DFT results

| Compound | Symmetry | System | Theory | Remark | ΔE_sub [eV] |
|---|---|---|---|---|---|
| Zn2Ag2Sr3P4 | P-3m1 | substitutional Se impurity at the P site (Se(P)) (4-fold site), sublattice concentration 1/16 | PET-OMAD-S (machine-learned potential) | - | -0.63 |
| cubic titanium trialuminide | - | substitutional In impurity at the Al site (In(Al)), sublattice concentration 1/24 | LDA | doubtful: it includes the strain energy of another functional's geometry | 0.76 |
| La5P4S | C2/m | substitutional B impurity at the P site (B(P)) (site 1 of 2), sublattice concentration 1/12 | HSE06 | - | 4.67 |
| YPd2Al | P63/mmc | Ni substituting for Al, 1 in 8 | r²SCAN+rVV10 | doubtful | 1.59 |
| NpCo2Si2 | I4/mmm | As substituting for Si, 1 in 10 | PBEsol | not the ground state | 0.17 |
| IrPTe | P21/c | C substituting for P, 1 in 8 | HSE06 | doubtful: it includes the strain energy of another functional's geometry | 4.83 |
| CuGeO3 | - | Li substituting for Cu in a sheet, 1 in 6 | HSE06 | doubtful: it includes the strain energy of another functional's geometry | -0.75 |
| In7As5Sb2 | I-4m2 | Sn substituting for In (site 4 of 4), 1 in 14 | PBEsol | - | 0.71 |